Simulation summary

When Ag4Au7Ge [P-1] is calculated with r2SCAN, the resistivity times mean free path along worst axis is 15.4 ×10⁻¹⁶ Ω m².

We ran r2SCAN on GaLa₆Ge₂ [Immm, orthorhombic] and found that its resistivity times mean free path along worst axis is 84.5 ×10⁻¹⁶ Ω m² and its spin polarisation of current is -7 %.

When GaPt₄Mg₃ [I4/mmm, tetragonal] is calculated with r2SCAN, the resistivity times mean free path along worst axis is 17.0 ×10⁻¹⁶ Ω m².

When Ga₄AgNi₃La₂ [P-4m2, tetragonal] is calculated with r2SCAN, the resistivity times mean free path along worst axis is 24.8 ×10⁻¹⁶ Ω m².

We ran r2SCAN on WV₁₂Ge₃ [Pmmm, orthorhombic] and found that its resistivity times mean free path along worst axis is 18.5 ×10⁻¹⁶ Ω m².

We ran r2SCAN on Sr3Pt7Ag2 [R-3m] and found that its resistivity times mean free path along worst axis is 26.7 ×10⁻¹⁶ Ω m².

We ran r2SCAN on ScCd7 [Cmcm] and found that its resistivity times mean free path along worst axis is 18.3 ×10⁻¹⁶ Ω m².

When ZnPdRhHf [I-4m2, tetragonal] is calculated with r2SCAN, the resistivity times mean free path along worst axis is 43.0 ×10⁻¹⁶ Ω m².